Computed values

Formula	Symmetry	System	Theory	Remark	Result
CrC$_2$	#191	-	DFT (PBEsol)	not the ground state	density of states within about 0.2 eV of the Fermi level 0.667 states/eV per atom; mean Fermi velocity 2.688 10⁵ m/s; spin polarisation near the Fermi level 35.84 %; largest spin moment on one atom 1.998 μB; magnetocrystalline anisotropy (positive for an easy axis) -0.056 meV/atom; magnetocrystalline anisotropy per volume (positive for an easy axis) -1.167 MJ/m³
VMo4Sn	Cmmm	at 3 GPa	optB88-vdW	-	density of states within about 0.2 eV of the Fermi level 1.002 states/eV per atom
Sr$_2$Cu$_3$O$_5$	#65	uniaxial [100] strain of +1.6%	DFT (PBEsol)	-	density of states within about 0.2 eV of the Fermi level 0.320 states/eV per atom; energy relative to the unstrained cell 1.845 meV/atom; uniaxial stress, positive in tension 2.914 GPa
SnZrSe2Te2	Cm	-	vdW-DF-cx	-	density of states within about 0.2 eV of the Fermi level 0.275 states/eV per atom
HfZr$_2$NiSi$_4$	#6	ε$_{biax}$ = -2.25% in the (010) plane, all other strains zero	DFT (PBEsol)	-	density of states within about 0.2 eV of the Fermi level 0.475 states/eV per atom; energy relative to the unstrained cell 16.16 meV/atom; mean in-plane stress, positive in tension -7.535 GPa
PdCoO$_2$ delafossite	-	-	DFT (PBEsol)	-	density of states within about 0.2 eV of the Fermi level 0.163 states/eV per atom; mean Fermi velocity 5.265 10⁵ m/s
La$_2$NiLiSn$_4$	#38	-	r2SCAN meta-GGA	-	density of states within about 0.2 eV of the Fermi level 0.341 states/eV per atom
SrPtGe$_3$	#107	-	r2SCAN meta-GGA	-	density of states within about 0.2 eV of the Fermi level 0.319 states/eV per atom
ZrTi$_2$MoZn$_2$	#65	-	HSE12s	-	density of states within about 0.2 eV of the Fermi level 0.720 states/eV per atom
CoAl$_3$	#194	uniaxial [0001] strain of +0.75%	DFT-LDA	-	density of states within about 0.2 eV of the Fermi level 0.202 states/eV per atom; energy relative to the unstrained cell 0.706 meV/atom; uniaxial stress, positive in tension 2.214 GPa
La$_2$Zn$_5$Sn$_3$	#115	-	SOGGA	-	density of states within about 0.2 eV of the Fermi level 0.296 states/eV per atom
Ca$_2$Au$_5$Al$_2$	#123	+0.5% (100) biaxial strain	BLYP	doubtful	density of states within about 0.2 eV of the Fermi level 0.486 states/eV per atom